First-principles data

MgRhAgGa (F-43m); BEEF-vdW; DOS within ~0.2 eV of E_F: 0.453 states/eV per atom; Fermi velocity averaged over the Fermi surface: 7.347 10⁵ m/s; orientationally averaged unscreened plasma frequency: 6.947 eV; ⟨ρλ⟩ (orientational average): 8.446 10⁻¹⁶ Ω m²
Co3Fe2Ge (P-3m1); PBEsol; DOS within ~0.2 eV of E_F: 0.863 states/eV per atom; spin polarisation in the vicinity of the Fermi level: -57.12 %; maximum spin magnetic moment on a single atom: 2.771 μ_B